First-principles data

compound & space group & theory & result \\
\hline
C₉H₁₀AgNO₃ & P2₁ & r2SCAN+rVV10 & stiffness matrix element C44 8.1 GPa; stiffness matrix element C55 3.5 GPa; stiffness matrix element C66 7.2 GPa; stiffness matrix element C15 3.8 GPa; stiffness matrix element C25 0.9 GPa; stiffness matrix element C35 0.6 GPa \\
C₁₂H₁₃NO₄ & P-1 & r2SCAN+rVV10 & stiffness matrix element C24 2.2 GPa; stiffness matrix element C25 2.4 GPa; stiffness matrix element C26 1.7 GPa; stiffness matrix element C34 -0.8 GPa; stiffness matrix element C35 3.3 GPa; stiffness matrix element C36 -0.7 GPa \\
Mn₃OF₈ & Cc & r2SCAN+U & stiffness matrix element C46 23.1 GPa \\
Ag₃Au₃In₂ & Pmmm & DFT (r2SCAN) & stiffness matrix element C11 130 GPa; stiffness matrix element C12 86.9 GPa; stiffness matrix element C13 110 GPa; stiffness matrix element C22 126 GPa; stiffness matrix element C23 99.9 GPa; stiffness matrix element C33 126 GPa \\
PbDyCuSe₃ & Pnma & DFT (r2SCAN) & stiffness matrix element C11 98.6 GPa; stiffness matrix element C12 23.9 GPa; stiffness matrix element C13 34.5 GPa; stiffness matrix element C22 111 GPa; stiffness matrix element C23 36.8 GPa; stiffness matrix element C33 74.6 GPa \\
PbUO4 & Pbcm & DFT (r2SCAN) & stiffness matrix element C11 99.4 GPa; stiffness matrix element C12 62.2 GPa; stiffness matrix element C13 50.7 GPa; stiffness matrix element C22 195 GPa; stiffness matrix element C23 54.2 GPa; stiffness matrix element C33 178 GPa \\
TbCoSi₂ & Cmcm & DFT (r2SCAN) & stiffness matrix element C11 203 GPa; stiffness matrix element C12 90.9 GPa; stiffness matrix element C13 69.3 GPa; stiffness matrix element C22 233 GPa; stiffness matrix element C23 112 GPa; stiffness matrix element C33 237 GPa \\
AgScSnS4 & Imma & DFT (r2SCAN) & stiffness matrix element C11 105 GPa; stiffness matrix element C12 40.9 GPa; stiffness matrix element C13 59.5 GPa; stiffness matrix element C22 118 GPa; stiffness matrix element C23 63.7 GPa; stiffness matrix element C33 91.8 GPa \\
Ag₂CuF₆ & P2₁/c & DFT (r2SCAN) & stiffness matrix element C11 77.5 GPa; stiffness matrix element C12 61.5 GPa; stiffness matrix element C13 55.5 GPa; stiffness matrix element C22 81.4 GPa; stiffness matrix element C23 55.8 GPa; stiffness matrix element C33 85.8 GPa \\
C₁₀H₂₂Cl₆Ga₂Se₂ & P-1 & r2SCAN+rVV10 & stiffness matrix element C44 7.9 GPa; stiffness matrix element C55 4.9 GPa; stiffness matrix element C66 7.5 GPa; stiffness matrix element C14 1.1 GPa; stiffness matrix element C15 -2.6 GPa; stiffness matrix element C16 -3.1 GPa \\
Y₆Bi₂SbSe₃ & C2/m & r2SCAN+rVV10 & stiffness matrix element C44 75.2 GPa; stiffness matrix element C55 34.4 GPa; stiffness matrix element C66 32.6 GPa; stiffness matrix element C15 18.9 GPa; stiffness matrix element C25 -12.3 GPa; stiffness matrix element C35 -9.3 GPa \\
Li₂Ba₂CeO₅ & C2/m & DFT (r2SCAN) & stiffness matrix element C46 5.6 GPa \\